When Ti5ZrN6 [C2/m, No. 12] (+1% uniaxial strain along [100]) is calculated with MS2, the electronic density of states near the Fermi level (within about 0.4 eV) is 0.403 states/eV per atom.

We ran DFT (PBE) on HfW2TaS8 [P-6m2, No. 187] and found that its electronic density of states near the Fermi level (within about 0.4 eV) is 0.267 states/eV per atom.